antipolar Pbca phase of HfO2 with 9.38% Si substitution on the cation sublattice, fully relaxed, single Hf29Si3O64 SQS; HSE06 on r2SCAN+rVV10 geometries (remark: not checked against measurements; the polar phase is strongly distorted); highest occupied level relative to that of the polar Pca2_1 phase, aligned at the anions: 0.23 eV; CBM position referenced to the CBM of the polar Pca21 phase, using anion alignment: -0.40 eV
Si(001)-(2×1) slab with the remaining surface sites passivated by hydrogen, band of the antisymmetric deformation of GeH3 bonded to Ge (2 modes per cell) at the reacting site after the step GeH4(g) → GeH3* + H* (at the two atoms of one dimer (bare Si and bare Ge)), supercell cross-section 2.4 nm²; r2SCAN+rVV10 (remark: not checked against measurements; this method's intensities are noisy on Si and Ge, and weak ones by twofold or more; the product may have lower forms); IR intensity per cell with the field normal to the surface: 3.0 km/mol
uncovered Mo(110) surface, etch step HF(g) → F (on 3 Mo) + H (on 3 Mo) (HF breaking its H-F bond), 1.12 nm^2 surface supercell; rev-vdW-DF2//r2SCAN+rVV10 (remark: not checked against measurements); E(TS) − E(adsorbed state): 0.10 eV; energy of the TS referenced to the separated reactants: -0.21 eV; reverse activation barrier, Ea,rev: 1.76 eV
the reaction cyclo[CCHCH2CHCHCHCHCH]* + O* → cyclo[CCCH2CHCHCHCHCH]* + OH* on Cu(111); optB88-vdW//rev-vdW-DF2 (remark: not checked against measurements); energy of reaction with all species adsorbed separately: -0.27 eV